{"compound": "ScIn2N3", "space_group": "P-3m1", "system": "-1% biaxial strain in the (0001) plane", "method": "DFT (r2SCAN)", "strain energy per atom [meV per atom]": 3.731, "average in-plane stress (σxx + σyy)/2 (tensile > 0) [GPa]": -4.573}
{"compound": "K₂Na₂OSe", "space_group": "P4mm", "system": "-0.8% equibiaxial strain in (100)", "method": "DFT (PBEsol)", "strain energy per atom [meV per atom]": 0.572, "average in-plane stress (σxx + σyy)/2 (tensile > 0) [GPa]": -0.522}
{"compound": "GaPt₂SrTi", "space_group": "I4̄m2", "system": "-1% equibiaxial strain in (001)", "method": "PET-OMAD-S (machine-learned potential)", "strain energy per atom [meV per atom]": 1.404, "average in-plane stress (σxx + σyy)/2 (tensile > 0) [GPa]": -1.152}
{"compound": "half-Heusler TiIrAs", "space_group": "F-43m", "system": "+1% biaxial strain in the (001) plane, other dimensions held", "method": "DFT (r2SCAN)", "strain energy per atom [meV per atom]": 3.869, "average in-plane stress (σxx + σyy)/2 (tensile > 0) [GPa]": 3.868}